Computed values

DFT (r2SCAN) predicts that the (10-10) facet of Cr$_{2}$GeC MAX phase (top layer Ge (out of Cr$_{2}$Ge), then 2 Cr (out of Cr$_{2}$Ge) and 2 C) has a work function of 4.36 eV.
DFT (r2SCAN) gives the (111) facet of B20 FeGe (P2$_{1}$3) (top layer Ge, then 3 Fe) a work function of 4.65 eV.
DFT (r2SCAN) predicts that the (01-1) surface of V3S5 (P1) (ending in half a plane of V over 5 S) has a work function of 4.96 eV.
DFT (r2SCAN) gives the (0001) surface of YZnGa (P63/mmc) (ending in Y over ZnGa) a work function of 2.85 eV.
DFT (r2SCAN) gives the (100) surface of CaIrZn3 (P4/nmm) (ending in 2 Zn over CaIrZn) a work function of 4.05 eV.
DFT (r2SCAN) gives the (011) facet of InCuRhCa$_{2}$ (Imm2) (top layer In, then Rh) a work function of 3.75 eV.
DFT (r2SCAN) gives the (110) facet of Heusler InZrPd$_{2}$ (top layer InZrPd2, then InZrPd2) a work function of 4.03 eV.
DFT (r2SCAN) gives the (100) facet of Cu$_{12}$Sb$_{3}$AsS$_{16}$ (Amm2) (top layer CuSbS$_{2}$, then S, 2 Cu, S, CuSbS$_{2}$ and Cu$_{2}$S$_{2}$) a work function of 5.36 eV.
DFT (r2SCAN) gives the (001) surface of TiNbN2 (P4/mmm) (ending in TiN over NbN) a work function of 3.07 eV.
DFT (r2SCAN) gives the (111) facet of antiperovskite NiMn$_{3}$N (top layer a half-occupied layer of N, then Mn$_{3}$Ni) a work function of 4.88 eV.
DFT (r2SCAN) predicts that the (100) facet of Pt$_{2}$B (Pnnm) (top layer a half-occupied layer of Pt, then B) has a work function of 4.65 eV.
r2SCAN+rVV10 gives the (110) surface of Ba12Ga3O4 (Im-3) (ending in half a plane of Ba over 2 Ba and Ba2Ga2O2) a work function of 2.34 eV.